DFT results

* S2Se2SnZn3 (Cmm2): MACE-MPA-0 (machine-learned potential) (remark: without LO-TO splitting) highest optical phonon frequency at Γ 292 cm^-1
* Cu2S2Sr (I4/mmm): PBEsol (remark: without LO-TO splitting) highest optical phonon frequency at Γ 307 cm^-1